Calculations on LiAsSe2 (Cc) with HSE yield a net spin moment of 0.00 μ_B/atom. With rev-vdW-DF2, we obtain for NaAcTi₂O₆ (R3, rhombohedral) a net spin moment of 0.00 μ_B/atom. Calculations on RbNaHfO₃ (Cmcm, orthorhombic) with r²SCAN yield an average volume per atom of 16.6 Å³/atom. With r2SCAN+rVV10, we obtain for KB5C (Pnma) an E_form of -0.18 eV per atom. With GGA-PBEsol, we obtain for TaWB₂ (Amm2, orthorhombic) a minimum eigenvalue of the electron-phonon resistivity tensor ρe-ph at 300 K of 10.60 μΩ-cm, a resistivity anisotropy ρ_max/ρ_min of 1.66, a resistivity due to phonon scattering at 77 K, calculated with Ziman's formula of 1.49 μΩ-cm, a phonon-limited temperature coefficient of resistivity α (300 K) of 0.42 % per K, a Drude transport lifetime τtr at T = 300 K of 9.6 fs and a Drude plasma frequency ωp from PBEsol of 6.31 eV. With GGA-PBEsol, we obtain for PdAuCd₂ (Fm3̄m, cubic) an E_form of -0.30 eV per atom. With HSE, we obtain for schafarzikite-type zinc antimonite a calculated VBM–CBM gap of 3.62 eV. Calculations on Rb₂CuTaS₄ (Fddd, orthorhombic) with r2SCAN+rVV10 yield a calculated EP at the smallest direct gap of 0.48 eV. With r²SCAN, we obtain for Nd₂Ni₃As₄ (C222, orthorhombic) a ρ of 7.87 g/cm^3, a signed distance to the hull of all other phases (positive above) of 11 meV atom⁻¹ and a density of states at the Fermi level of 0.40 per eV per atom. Calculations on LiSc₂Ru (Fm3̄m, cubic) with r²SCAN yield a net spin moment of 0.00 μ_B/atom. With r²SCAN, we obtain for GeSe (Cmcm) a high-frequency dielectric constant ε∞ of 26.76. Calculations on VCr2C2 (Cmcm) with r²SCAN yield a net spin moment of 0.00 μ_B/atom. Calculations on Cs₂SnF₆ (cesium hexafluorostannate(IV)) (P3̄m1, trigonal) with r2SCAN with independent particles and HSE06's gap, at 589 nm yield a birefringence Δn at 589 nm for a photon energy below the direct gap of 0.013 and a real part of the refractive index at 589 nm (provided the direct gap exceeds the photon energy) of 1.50. Calculations on Cs₂S (dicesium sulfide) (Pnma, orthorhombic) (temperature: 300) with Boltzmann equation in PET-MAD, on a structure that the potential relaxed and DFT didn't yield a mean LTC at 300 K (phonon Boltzmann equation, machine-learned force field) of 0.46 W/m-K, a largest principal value of the lattice thermal conductivity tensor at 300 K (machine learning interatomic potential, phonon BTE) of 0.50 W/m-K, a phonon thermal conductivity κph in the direction where it is lowest, from the Boltzmann equation with an ML potential at 300 K of 0.42 W/m-K, an anisotropy factor κ_lat(max)/κ_lat(min) at T = 300 K from the BTE with MLIP force constants of 1.19, a direction-averaged LTC in the isotopically pure limit at 300 K (MLP-based phonon BTE) of 0.46 W/m-K and a mean ratio of phonon linewidth to phonon frequency at 300 K from the Boltzmann equation with MLIP force constants of 6.9 %. Calculations on Tl₂Zr(PO₄)₂ (P3̄, trigonal) with r²SCAN yield a ρ of 5.19 g/cm^3, a signed distance to the hull of all other phases (positive above) of 16 meV atom⁻¹ and a cohesive energy of 5.49 eV per atom. Calculations on KReO₄ (potassium tetraoxorhenate(VII)) (I4₁/a, tetragonal) with r²SCAN yield a calculated VBM–CBM gap of 4.56 eV.